Simulation summary

Crystal, Space group, Case, Theory, Remark, Result
trigonal Sn2GeSSe5, P3m1, "aluminum at the tin position (Al_Sn) (site 1 of 2), sublattice concentration 1/8", vdW-DF, -, calculated gap between filled and empty levels 0.000 eV
trigonal CsVMo2O8, P-3, -, hybrid DFT (HSE06), -, calculated gap between filled and empty levels 1.854 eV; largest spin moment on one atom 1.790 μB
monoclinic Al6NAsSb4, C2, "neutral antimony vacancy (V_Sb) (site 4 of 4), periodic cell with 36 atoms", r2SCAN+D3(BJ)-ATM+SOC, -, calculated gap between filled and empty levels 0.000 eV
triclinic Nb3Te5, P1, "neutral niobium vacancy (V_Nb) (site 2 of 6), periodic cell with 32 atoms", r2SCAN-L, -, calculated gap between filled and empty levels 0.000 eV
trigonal Cd7HgS6Te2, P3m1, "neutral cadmium vacancy (V_Cd) (site 4 of 7), periodic cell with 48 atoms", r2SCAN+D3(BJ)-ATM, -, calculated gap between filled and empty levels 0.000 eV
monoclinic Sn3Ge5S3Te5, Pm, "antimony at the tellurium position (Sb_Te) (site 2 of 5), with 10% antimony", hybrid DFT (HSE06), -, calculated gap between filled and empty levels 0.000 eV
Cd3Sn3WO12, R3, "neutral Sn vacancy, 38-atom cell", hybrid DFT (HSE06), -, calculated gap between filled and empty levels 1.592 eV; net spin moment of the cell 2 μB; largest spin moment on one atom 0.810 μB
cubic CaMgGa2, Fm-3m, "indium at the magnesium position (In_Mg), sublattice concentration 1/8", DFT (r2SCAN), -, calculated gap between filled and empty levels 0.000 eV
rhombohedral Ba2LaTaO6, R-3, "phosphorus at the oxygen position (P_O), sublattice concentration 1/18", HISS, -, calculated gap between filled and empty levels 1.199 eV; net spin moment of the cell 1 μB; largest spin moment on one atom 0.550 μB
monoclinic Ga20PbN9P12, Cm, -, vdW-DF2, -, calculated gap between filled and empty levels 0.000 eV
tetragonal Pb7SnS8, P4/mmm, "neutral sulfur antisite on the lead site (S_Pb) (site 4 of 4), periodic cell with 32 atoms", hybrid DFT (HSE06), "doubtful: the moment doesn't fit the electron count, so bands are partly filled on this k-mesh", calculated gap between filled and empty levels 0.000 eV; net spin moment of the cell 2.75 μB; largest spin moment on one atom 1.142 μB
kesterite copper zinc germanium sulfide, I-4, "gallium at the copper position (Ga_Cu) (site 1 of 2), sublattice concentration 1/8", DFT (PBEsol), -, calculated gap between filled and empty levels 0.000 eV
Sc4CSn2, I4/mmm, "Si substituting for C, 1 in 5", CAM-B3LYP, -, calculated gap between filled and empty levels 0.000 eV
sillimanite (Al2SiO5), Pnma, "Fe substituting for Si, 1 in 4", N12, -, calculated gap between filled and empty levels 0.287 eV
Al5NAs3Sb, P1, -, MN12-SX, -, calculated gap between filled and empty levels 0.075 eV
pseudolyonsite (copper(II) orthovanadate), -, "silicon at the vanadium position (Si_V), sublattice concentration 1/4", hybrid DFT (HSE06), not the ground state, calculated gap between filled and empty levels 1.655 eV; net spin moment of the cell 5 μB; largest spin moment on one atom 0.775 μB
orthorhombic Hg3SSeTe, Imm2, "arsenic at the sulfur position (As_S), sublattice concentration 1/5", hybrid DFT (HSE06), -, calculated gap between filled and empty levels 0.000 eV
monoclinic V2MnBr6, C2/m, -, DFT (LDA), "not the ground state; doubtful: the moment doesn't fit the electron count, so bands are partly filled on this k-mesh", calculated gap between filled and empty levels 0.000 eV
Cu2HgI4, P-42m, "S substituting for I, 1 in 16", DFT (PBEsol), -, calculated gap between filled and empty levels 0.000 eV
orthorhombic ordered Mg0.75Hg0.25S, Cmmm, "arsenic at the sulfur position (As_S) (next to 2 Hg and 4 Mg), sublattice concentration 1/16", hybrid DFT (HSE06), -, calculated gap between filled and empty levels 0.000 eV
tetragonal ordered Sn0.25Si0.25Ge0.5, P-4m2, "neutral tin vacancy (V_Sn), periodic cell with 32 atoms", DFT (r2SCAN), -, calculated gap between filled and empty levels 0.000 eV
antifluorite magnesium germanide, -, "chromium at the magnesium position (Cr_Mg), sublattice concentration 1/32", r2SCAN+rVV10, -, calculated gap between filled and empty levels 0.000 eV
scheelite-type BaWO4, I41/a, "Pb substituting for W, 25% Pb", DSH, -, calculated gap between filled and empty levels 4.074 eV; net spin moment of the cell 2 μB; largest spin moment on one atom 0.879 μB
monoclinic InAsS, P21/m, "tellurium at the arsenic position (Te_As), sublattice concentration 1/8", DFT (r2SCAN), -, calculated gap between filled and empty levels 0.000 eV